Simulation summary

Sn at the Σ13 (431)[-111] symmetric tilt grain boundary in bcc Mo, substituting for Mo 2.9 Å from the boundary plane, one solute atom per 1.01 nm²
functional: r2SCAN meta-GGA
remark: this method missed its lab check
segregation energy from a substitutional site in bulk Mo (negative if bound): -0.03 eV